Relaxed structures from a DFT study of an O vacancy near the interface of Al2O3 on In-terminated InAs(001)

They can include metastable forms and reference structures, such as a clean host or a free molecule. Learned potentials proposed many of the starting structures, and made any amorphous part.

A periodic cell (Al62As40H2In48O103, charge +1, net moment 1 μB), relaxed in r2SCAN:
255
Lattice="12.2171 0 0 0 12.2171 0 -0.1269 -0.2775 28.9809" pbc="T T T"
In 2.707 0.225 0.327
In 12.202 8.716 0.453
In 6.32 8.768 0.506
In 6.084 3.107 0.645
In 8.934 6.112 0.577
In 8.728 0.322 0.787
As 1.41 4.223 1.425
As 4.458 7.358 1.636
As 1.434 10.564 1.685
As 4.425 1.495 1.873
As 10.733 1.473 1.943
As 7.446 10.641 1.949
As 10.605 7.466 2.036
As 7.551 4.597 2.163
In 0.098 5.829 3.226
In 3.008 9.007 3.209
In 2.857 3.027 3.329
In 9.089 9.127 3.441
In 12.178 12.034 3.391
In 9.19 3.022 3.492
In 5.894 6.087 3.502
In 5.913 12.161 3.473
As 1.503 7.476 4.782
As 1.449 1.413 4.876
As 7.564 1.445 4.887
As 4.398 4.474 4.93
As 10.732 4.536 4.935
As 7.522 7.602 4.916
As 4.435 10.526 4.874
As 10.636 10.588 4.954
In 12.151 2.913 6.448
In 6.001 2.955 6.415
In 9.082 6.034 6.391
In 12.173 8.963 6.382
In 2.962 12.104 6.411
In 2.944 6.032 6.478
In 6.017 9.096 6.467
In 9.06 12.123 6.451
As 4.504 1.395 7.937
As 7.552 4.491 7.903
As 10.608 7.503 7.947
As 1.437 10.557 7.898
As 10.589 1.428 7.96
As 1.43 4.457 7.972
As 4.532 7.526 7.971
As 7.542 10.608 7.992
In 3.019 9.106 9.437
In 12.117 12.072 9.431
In 6.026 -0.075 9.533
In 2.972 2.921 9.465
In 9.05 2.97 9.464
In 12.069 5.925 9.5
In 6.041 5.966 9.502
In 9.074 9.031 9.472
As 1.489 7.494 10.838
As 1.408 1.395 10.969
As 7.551 1.482 11.041
As 4.524 4.388 11.003
As 7.575 7.489 11.019
As 4.478 10.626 11.037
As 10.609 10.568 10.965
As 10.556 4.405 11.085
In 2.942 5.962 12.392
In 0.021 9.022 12.35
In 9.1 -0.095 12.481
In 6.012 9.025 12.497
In 2.953 -0.022 12.556
In 12.087 2.817 12.574
In 9.091 6.004 12.623
In 6.011 2.928 12.655
As 4.368 7.519 13.905
As 10.829 7.519 13.898
As 7.493 10.664 13.932
As 1.431 4.435 13.965
As 1.4 10.591 13.968
As 10.649 1.236 14.2
As 4.46 1.391 14.216
As 7.462 4.545 14.206
In 9.22 9.174 15.157
In 8.775 2.606 15.382
In 3.175 3.283 15.511
In -0.013 5.942 15.517
In 2.919 9.153 15.508
In 5.705 6.008 15.613
H 8.242 7.731 15.666
In 12 11.675 15.727
In 5.89 11.876 15.707
O 7.202 1.33 16.008
O 4.721 10.093 16.129
O 11.002 9.902 16.28
O 3.998 5.003 16.498
O 10.837 5.114 16.713
O 6.367 7.532 16.925
O 1.364 6.688 16.999
O 3.752 7.694 17.134
O 1.182 0.057 17.235
Al 5.145 8.753 17.205
O 2.38 2.602 17.328
O 8.279 9.824 17.255
O 8.937 2.674 17.432
Al 7.947 8.08 17.547
O 1.735 9.618 17.48
Al 3.019 6.086 17.564
O 9.741 7.732 17.602
Al 9.781 5.953 17.737
Al 7.25 1.35 17.773
O 11.457 1.772 17.798
O 5.997 0.072 17.941
Al 0.926 1.67 17.92
O 8.13 5.346 17.873
Al 10.748 9.185 17.865
Al 1.329 8.061 18.125
O 8.653 0.46 18.448
Al 1.844 11.128 18.395
Al 8.661 10.952 18.526
Al 8.208 3.772 18.585
O 5.683 9.609 18.605
Al 9.977 1.747 18.707
O 6.714 2.784 18.73
O 10.418 10.651 18.813
Al 2.934 3.119 18.945
O 2.606 4.858 18.944
O 12.007 8.455 18.938
Al 5.09 11.224 18.982
O 3.408 11.448 18.965
O 2.42 7.346 19.309
O 7.561 7.732 19.285
O 5.485 5.124 19.432
O 10.062 5.891 19.471
O 1.599 2.104 19.585
Al 6.393 6.497 19.831
O 9.2 3.037 19.875
O 0.77 11.5 19.896
Al 5.777 3.535 20.029
O 8.028 10.237 19.965
O 4.223 2.617 20.08
Al 6.573 9.147 20.174
Al 11.179 11.503 20.159
O 10.605 0.929 20.314
Al 1.959 5.687 20.412
O 0.254 6.185 20.371
O 5.279 7.802 20.363
O 11.555 3.383 20.476
Al 11.158 5.034 20.521
Al 3.565 7.905 20.521
Al 11.652 7.823 20.589
Al 9.095 6.605 20.818
O 5.542 10.771 20.761
Al 0.841 2.775 21.022
O 9.901 8.159 20.962
O 7.491 6.042 21.171
O 2.97 9.383 21.277
Al 1.52 -0.091 21.426
Al 10.091 2.388 21.361
Al 8.929 9.724 21.425
O 6.7 3.55 21.547
O 3.107 6.508 21.489
O 10.608 10.529 21.54
O 3.278 0.061 21.644
Al 4.224 1.617 21.625
O 1.73 4.207 21.562
O 5.92 1.044 21.652
O 10.152 5.531 21.866
O 7.35 8.798 21.916
Al 4.085 10.641 21.893
O 0.277 8.269 22.033
O 0.82 1.381 22.097
Al 6.594 11.691 22.242
O 8.769 1.66 22.359
O 8.28 11.129 22.387
O 0.838 10.911 22.498
Al 7.067 2.138 22.569
Al 7.11 5.122 22.635
Al 1.67 9.319 22.576
O 3.854 2.671 22.931
O 10.983 2.974 22.926
O 5.313 5.142 22.943
Al 4.078 6.383 22.919
Al 11.408 10.762 23.12
O 4.831 7.897 23.231
O 5.337 10.893 23.165
Al 1.531 4.546 23.34
Al 6.549 8.162 23.366
Al 8.977 0.192 23.456
O 10.845 0.216 23.519
O 8.484 4.346 23.466
O 0.163 5.585 23.455
Al 12.071 1.687 23.64
Al 10.459 4.929 23.562
O 2.983 10.354 23.649
O 7.144 0.535 23.787
Al 0.002 7.405 23.779
Al 4.831 3.716 23.878
O 7.256 6.61 23.885
O 1.72 8.218 23.943
O 2.883 5.552 23.989
O 6.387 2.835 24.158
O 1.094 3.098 24.252
O 10.504 6.73 24.282
O 11.427 9.423 24.276
Al 4.251 11.286 24.442
Al 8.333 3.592 25.043
O 6.636 9.087 24.964
O 8.955 11.375 25.003
O 4.535 0.653 25.065
Al 2.67 9.162 25.123
O 0.632 0.857 25.239
Al 6.487 1.256 25.312
O 10.071 4.111 25.294
O 4.564 4.511 25.499
Al 7.339 6.338 25.642
Al 7.528 10.472 25.564
Al 3.449 5.917 25.657
O 0.233 7.521 25.792
O 3.577 7.724 25.817
O 4.231 10.134 25.791
O 8.192 1.987 25.855
Al 1.335 2.424 25.857
Al 10.58 6.877 26.02
Al 11.957 9.298 25.977
O 7.288 4.595 26.111
Al 5.235 8.42 26.142
O 1.417 10.119 26.083
O 8.806 7.056 26.322
O 6.495 11.724 26.268
O 5.923 6.866 26.479
Al 0.684 11.78 26.461
Al 4.133 1.375 26.635
O 11.374 10.909 26.588
Al 9.701 11.255 26.601
O 5.677 2.237 26.702
O 2.79 2.356 26.713
Al 5.693 4.036 26.749
Al 10.906 3.978 26.812
O 2.298 5.499 26.903
O 0.18 3.086 26.978
O 8.517 9.949 26.98
O 11.412 5.645 27.064
Al 0.808 6.428 27.117
Al 5.135 10.961 27.12
O 10.725 8.415 27.251
Al 8.729 1.856 27.546
Al 8.931 8.347 27.512
O 5.573 9.375 27.693
O 4.079 -0.041 27.751
O 9.433 0.251 27.779
O 10.042 2.938 27.93
O 0.979 0.388 28.006
H 9.053 5.138 28.029
O 5.038 4.312 28.362
O 1.201 7.191 28.602
O 7.542 1.678 28.844
In 12.013 2.102 28.845
O 8.067 7.784 28.907
In 3.111 5.287 28.958

A periodic cell (Al62As40H2In48O103), relaxed in r2SCAN:
255
Lattice="12.2171 0 0 0 12.2171 0 -0.1269 -0.2775 28.9809" pbc="T T T"
In 2.692 0.296 0.329
In 0.051 8.759 0.538
In 6.325 8.778 0.524
In 8.948 6.136 0.595
In 6.106 3.132 0.675
In 8.726 0.348 0.807
As 1.415 4.228 1.422
As 4.455 7.37 1.643
As 1.478 10.617 1.731
As 4.443 1.514 1.884
As 10.729 1.504 1.95
As 10.622 7.494 2.05
As 7.447 10.658 1.957
As 7.566 4.628 2.188
In 0.108 5.835 3.242
In 3.032 9.025 3.244
In 2.864 3.042 3.332
In 9.092 9.147 3.449
In 12.17 12.066 3.406
In 9.193 3.037 3.517
In 5.895 6.114 3.516
In 5.923 12.182 3.491
As 1.503 7.497 4.801
As 1.451 1.438 4.891
As 7.565 1.465 4.912
As 4.398 4.494 4.94
As 7.527 7.622 4.934
As 4.452 10.551 4.905
As 10.731 4.557 4.959
As 10.637 10.606 4.969
In 5.995 2.972 6.43
In 9.079 6.048 6.409
In 12.175 8.98 6.398
In 2.961 12.125 6.426
In 12.153 2.934 6.465
In 2.945 6.051 6.489
In 6.027 9.115 6.489
In 9.065 12.141 6.467
As 7.546 4.505 7.923
As 1.437 10.575 7.916
As 4.5 1.413 7.958
As 10.595 1.444 7.979
As 1.435 4.474 7.99
As 4.537 7.54 7.987
As 10.607 7.52 7.964
As 7.55 10.626 8.015
In 3.02 9.119 9.444
In 12.119 12.087 9.447
In 6.027 -0.061 9.544
In 2.97 2.936 9.482
In 9.048 2.982 9.473
In 12.066 5.939 9.509
In 6.036 5.976 9.519
In 9.075 9.043 9.489
As 1.488 7.507 10.849
As 1.408 1.408 10.988
As 4.522 4.399 11.025
As 7.574 7.498 11.034
As 4.479 10.638 11.048
As 10.609 10.582 10.983
As 7.552 1.496 11.058
As 10.555 4.415 11.097
In 2.933 5.972 12.402
In 0.021 9.034 12.359
In 9.099 -0.081 12.492
In 6.009 9.034 12.503
In 2.956 -0.01 12.563
In 12.081 2.827 12.582
In 9.088 6.01 12.629
In 6.011 2.938 12.668
As 4.366 7.525 13.914
As 10.828 7.525 13.906
As 7.49 10.672 13.94
As 1.424 4.443 13.978
As 1.402 10.601 13.974
As 10.647 1.246 14.216
As 4.462 1.397 14.229
As 7.462 4.555 14.221
In 9.217 9.179 15.154
In 8.77 2.613 15.389
In 3.172 3.287 15.513
In -0.022 5.947 15.524
In 2.916 9.156 15.505
In 5.698 6.01 15.618
H 8.235 7.739 15.677
In 11.997 11.676 15.726
In 5.888 11.878 15.714
O 7.201 1.333 16.019
O 4.712 10.097 16.141
O 10.999 9.902 16.284
O 3.994 5.004 16.509
O 10.824 5.121 16.719
O 6.358 7.535 16.936
O 1.358 6.685 17.009
O 3.742 7.694 17.147
O 1.177 0.059 17.24
Al 5.133 8.754 17.213
O 2.377 2.603 17.332
O 8.267 9.835 17.255
O 8.938 2.679 17.442
Al 7.939 8.092 17.545
O 1.732 9.62 17.488
Al 3.013 6.084 17.57
O 9.732 7.739 17.61
Al 9.769 5.96 17.744
Al 7.248 1.35 17.781
O 11.457 1.782 17.807
Al 0.925 1.672 17.924
O 8.12 5.349 17.895
Al 10.748 9.186 17.866
O 6 0.071 17.955
Al 1.33 8.061 18.129
Al 1.842 11.131 18.397
O 8.654 0.464 18.456
Al 8.656 10.955 18.529
Al 8.206 3.772 18.595
O 5.674 9.61 18.613
Al 9.977 1.752 18.713
O 6.713 2.783 18.736
O 10.414 10.651 18.815
Al 2.931 3.118 18.948
O 2.601 4.856 18.95
O 12.004 8.451 18.938
Al 5.086 11.225 18.992
O 3.405 11.458 18.966
O 2.414 7.344 19.318
O 7.558 7.738 19.285
O 5.477 5.122 19.433
O 10.062 5.897 19.476
O 1.599 2.102 19.591
Al 6.395 6.493 19.82
O 9.2 3.04 19.885
O 0.768 11.499 19.898
Al 5.771 3.535 20.032
O 8.023 10.238 19.967
O 4.22 2.614 20.079
Al 6.569 9.143 20.176
Al 11.176 11.503 20.16
O 10.603 0.929 20.317
Al 1.955 5.686 20.416
O 0.249 6.179 20.371
O 5.277 7.795 20.359
O 11.556 3.38 20.478
Al 11.154 5.029 20.522
Al 3.566 7.9 20.525
Al 11.646 7.816 20.585
Al 9.092 6.602 20.826
O 5.537 10.766 20.769
Al 0.841 2.774 21.028
O 9.897 8.156 20.966
O 7.488 6.036 21.166
O 2.969 9.382 21.271
Al 1.521 -0.094 21.426
Al 10.091 2.384 21.368
Al 8.925 9.722 21.425
O 6.697 3.548 21.545
O 3.105 6.503 21.493
O 10.605 10.526 21.537
O 3.278 0.056 21.645
Al 4.222 1.612 21.625
O 1.728 4.208 21.566
O 5.918 1.041 21.65
O 10.147 5.524 21.867
O 7.348 8.794 21.916
Al 4.081 10.633 21.908
O 0.276 8.267 22.022
O 0.818 1.376 22.096
Al 6.591 11.688 22.245
O 8.766 1.656 22.359
O 8.278 11.126 22.387
O 0.838 10.908 22.496
Al 7.065 2.136 22.57
Al 7.104 5.117 22.633
Al 1.666 9.314 22.564
O 3.847 2.671 22.924
O 10.983 2.966 22.927
O 5.308 5.137 22.945
Al 4.074 6.38 22.924
Al 11.406 10.756 23.116
O 4.827 7.897 23.215
O 5.342 10.888 23.173
Al 1.53 4.549 23.344
Al 6.544 8.159 23.364
Al 8.973 0.186 23.459
O 10.841 0.209 23.515
O 8.478 4.337 23.464
O 0.158 5.586 23.451
Al 12.072 1.681 23.64
Al 10.462 4.934 23.566
O 2.989 10.352 23.64
O 7.142 0.532 23.784
Al 0 7.41 23.784
Al 4.822 3.709 23.88
O 7.25 6.605 23.876
O 1.726 8.213 23.925
O 2.882 5.551 23.995
O 6.376 2.827 24.151
O 1.096 3.097 24.244
O 10.496 6.73 24.276
O 11.428 9.408 24.257
Al 4.252 11.282 24.449
Al 8.343 3.59 25.044
O 6.627 9.079 24.962
O 8.945 11.368 25.003
O 4.525 0.654 25.056
Al 2.659 9.158 25.116
O 0.631 0.855 25.218
Al 6.483 1.254 25.308
O 10.076 4.118 25.29
O 4.557 4.497 25.501
Al 7.322 6.326 25.633
Al 7.516 10.468 25.563
Al 3.453 5.916 25.667
O 8.195 1.983 25.848
O 0.241 7.516 25.772
O 3.567 7.727 25.809
O 4.22 10.133 25.797
Al 1.336 2.42 25.85
Al 10.566 6.878 26.015
Al 11.935 9.287 25.97
O 7.285 4.586 26.102
Al 5.223 8.417 26.145
O 1.401 10.112 26.059
O 8.783 7.036 26.315
O 6.478 11.719 26.259
Al 0.675 11.769 26.436
O 5.892 6.846 26.45
Al 4.133 1.368 26.634
O 11.361 10.91 26.561
Al 9.687 11.249 26.606
O 5.678 2.226 26.691
O 2.793 2.353 26.703
Al 5.696 4.02 26.746
Al 10.912 3.983 26.812
O 2.293 5.509 26.907
O 0.184 3.091 26.962
O 8.495 9.949 26.98
O 11.41 5.653 27.062
Al 0.804 6.445 27.121
Al 5.128 10.954 27.13
O 10.693 8.417 27.171
Al 8.732 1.857 27.544
Al 8.918 8.342 27.492
O 5.572 9.365 27.692
O 4.082 -0.038 27.756
O 9.419 0.245 27.782
O 10.046 2.937 27.918
O 0.976 0.375 27.97
H 9.071 5.143 28.055
O 5.066 4.309 28.36
O 1.196 7.242 28.586
O 7.544 1.698 28.841
In 12.047 2.099 28.844
O 8.064 7.79 28.896
In 3.137 5.263 28.958

A periodic cell (Al62As40H2In48O103), relaxed in r2SCAN:
255
Lattice="12.2171 0 0 0 12.2171 0 -0.1269 -0.2775 28.9809" pbc="T T T"
In 3.333 5.5 0.062
In 2.703 0.173 0.356
In 11.848 9.257 0.432
In 9.007 6.16 0.579
In 6.409 8.869 0.561
In 9.908 11.489 0.611
In 6.141 3.104 0.702
As 1.432 4.239 1.457
As 4.538 7.387 1.647
As 1.539 10.565 1.827
As 10.8 1.371 1.929
As 4.433 1.505 1.875
As 7.661 10.728 1.879
As 10.683 7.509 2.029
As 7.601 4.646 2.175
In 0.115 5.88 3.215
In 3.105 9.004 3.245
In 2.905 3.036 3.348
In 9.205 2.958 3.376
In 9.085 9.079 3.43
In 6.031 12.164 3.358
In 5.954 6.108 3.527
In 0.127 12.11 3.459
As 1.558 7.479 4.796
As 7.615 1.435 4.869
As 4.453 4.485 4.945
As 10.769 4.469 4.868
As 4.572 10.542 4.854
As 10.692 10.591 4.903
As 1.551 1.464 4.98
As 7.573 7.588 4.981
In 6.065 2.949 6.394
In 9.159 5.983 6.353
In -0.012 8.985 6.351
In 3.072 12.08 6.404
In 9.128 12.103 6.408
In 12.179 2.937 6.466
In 2.987 6.032 6.482
In 6.079 9.108 6.49
As 4.575 1.395 7.946
As 7.608 4.482 7.901
As 10.659 7.489 7.923
As 1.495 10.555 7.882
As 10.622 1.42 7.957
As 1.47 4.468 7.992
As 4.574 7.532 7.98
As 7.608 10.622 8.003
In 3.051 9.101 9.437
In 12.162 12.064 9.409
In 6.081 -0.078 9.543
In 3.013 2.908 9.454
In 9.085 2.953 9.464
In 12.106 5.935 9.504
In 6.088 5.961 9.488
In 9.122 9.013 9.453
As 1.523 7.495 10.851
As 1.441 1.388 10.966
As 4.561 4.384 10.994
As 7.612 7.486 11.017
As 4.512 10.625 11.039
As 10.651 10.559 10.954
As 7.589 1.482 11.061
As 10.588 4.401 11.083
In 2.976 5.952 12.391
In 0.044 9.014 12.356
In 9.133 -0.115 12.476
In 6.037 9.014 12.498
In 2.978 -0.03 12.557
In 12.116 2.813 12.57
In 9.115 5.992 12.621
In 6.029 2.923 12.659
As 4.394 7.507 13.912
As 10.843 7.515 13.902
As 7.507 10.665 13.931
As 1.451 4.435 13.968
As 1.421 10.582 13.973
As 10.667 1.231 14.198
As 4.468 1.395 14.224
As 7.476 4.54 14.21
In 9.209 9.152 15.159
In 8.778 2.589 15.379
In 3.181 3.285 15.532
In 0.001 5.941 15.522
In 2.924 9.133 15.518
In 5.72 5.996 15.635
H 8.232 7.71 15.648
In 12.005 11.661 15.722
In 5.889 11.868 15.711
O 7.201 1.321 16.006
O 4.726 10.085 16.123
O 10.996 9.894 16.272
O 4.001 5.007 16.521
O 10.857 5.115 16.724
O 6.367 7.537 16.929
O 1.371 6.694 17.003
O 3.752 7.699 17.14
O 1.164 0.058 17.236
Al 5.146 8.756 17.215
O 2.37 2.601 17.34
O 8.274 9.81 17.255
O 8.919 2.664 17.43
O 1.728 9.617 17.488
Al 3.02 6.091 17.592
O 9.731 7.726 17.599
Al 7.939 8.068 17.573
Al 9.776 5.945 17.73
Al 7.244 1.349 17.774
O 11.443 1.782 17.8
O 8.126 5.334 17.824
O 5.993 0.07 17.941
Al 0.911 1.671 17.928
Al 10.737 9.183 17.859
Al 1.323 8.061 18.137
O 8.643 0.454 18.449
Al 1.833 11.132 18.398
Al 8.648 10.945 18.525
Al 8.19 3.775 18.574
O 5.682 9.618 18.609
Al 9.963 1.748 18.712
O 6.7 2.782 18.732
O 10.409 10.652 18.803
O 11.99 8.447 18.929
O 3.401 11.469 18.94
Al 2.916 3.119 18.963
O 2.589 4.856 18.958
Al 5.079 11.231 18.993
O 2.416 7.336 19.317
O 7.547 7.705 19.305
O 5.48 5.116 19.428
O 10.018 5.881 19.471
O 1.577 2.106 19.595
O 9.184 3.042 19.866
Al 6.36 6.494 19.87
O 0.756 11.511 19.891
Al 5.764 3.529 20.043
O 8.016 10.215 19.952
O 4.204 2.623 20.093
Al 6.549 9.148 20.187
Al 11.163 11.505 20.155
O 10.586 0.93 20.312
Al 1.928 5.68 20.428
O 0.219 6.171 20.352
O 5.25 7.808 20.35
O 11.531 3.378 20.484
Al 11.118 5.026 20.523
Al 11.623 7.813 20.577
Al 3.543 7.895 20.558
Al 9.052 6.598 20.827
O 5.52 10.775 20.768
Al 0.818 2.777 21.035
O 9.876 8.147 20.962
O 7.449 6.041 21.21
O 2.946 9.397 21.253
Al 1.504 -0.079 21.428
Al 10.066 2.392 21.365
Al 8.905 9.724 21.426
O 3.071 6.495 21.516
O 10.583 10.528 21.526
O 3.26 0.067 21.638
O 6.672 3.563 21.566
O 1.704 4.207 21.573
O 5.886 1.065 21.661
Al 4.19 1.632 21.651
O 10.094 5.498 21.859
O 7.328 8.798 21.922
Al 4.059 10.638 21.92
O 0.273 8.267 21.992
O 0.796 1.386 22.108
Al 6.564 11.715 22.242
O 8.736 1.67 22.34
O 8.249 11.153 22.345
Al 1.643 9.322 22.549
O 0.819 10.918 22.485
Al 7.036 2.154 22.599
Al 7.062 5.112 22.68
O 3.789 2.692 22.942
O 10.948 2.973 22.937
O 5.252 5.136 22.992
Al 4.016 6.384 22.975
Al 11.388 10.764 23.104
O 4.791 7.908 23.167
O 5.331 10.9 23.174
Al 8.949 0.2 23.432
Al 1.494 4.553 23.356
O 0.124 5.589 23.41
Al 6.504 8.155 23.364
O 10.819 0.217 23.505
O 8.442 4.327 23.523
Al 10.429 4.931 23.567
O 2.982 10.355 23.619
Al 12.041 1.692 23.655
O 7.126 0.556 23.784
Al -0.017 7.409 23.772
Al 4.763 3.71 23.931
O 7.19 6.598 23.893
O 1.726 8.213 23.895
O 2.819 5.56 24.058
O 6.313 2.824 24.166
O 10.46 6.722 24.241
O 11.425 9.395 24.206
O 1.051 3.112 24.269
Al 4.234 11.278 24.453
O 8.909 11.345 24.939
O 4.436 0.652 25.046
O 6.58 9.073 24.957
Al 8.355 3.591 25.122
Al 2.641 9.161 25.1
O 0.59 0.879 25.253
Al 6.485 1.277 25.332
O 10.078 4.142 25.338
Al 7.466 10.478 25.521
O 4.483 4.511 25.563
Al 7.257 6.301 25.648
Al 3.379 5.936 25.746
O 0.228 7.504 25.71
O 3.551 7.738 25.793
O 4.202 10.129 25.8
O 8.192 1.973 25.891
Al 1.299 2.437 25.876
Al 11.92 9.273 25.925
Al 10.525 6.859 25.976
O 1.389 10.128 26.022
O 7.228 4.569 26.125
Al 5.195 8.426 26.174
O 6.434 11.73 26.219
O 8.735 6.973 26.296
Al 0.66 11.769 26.446
O 5.859 6.859 26.491
O 11.347 10.91 26.486
Al 9.667 11.236 26.524
Al 4.078 1.359 26.623
O 5.609 2.218 26.666
O 2.754 2.368 26.731
Al 5.651 3.993 26.779
Al 10.906 4.019 26.874
O 8.439 9.956 26.928
O 0.196 3.135 27.024
O 10.6 8.433 26.985
O 2.271 5.703 27.109
O 11.398 5.702 27.101
Al 5.111 10.965 27.129
Al 0.73 6.636 27.222
Al 8.865 8.337 27.404
Al 8.718 1.788 27.648
O 5.55 9.385 27.719
O 4.036 -0.049 27.752
O 9.472 0.192 27.758
O 10.078 2.886 27.942
O 0.964 0.35 28.015
H 9.079 5.079 28.069
O 5.015 4.285 28.396
O 0.86 7.774 28.48
O 7.462 1.819 28.777
In 11.985 2.08 28.837
O 8.079 7.778 28.849
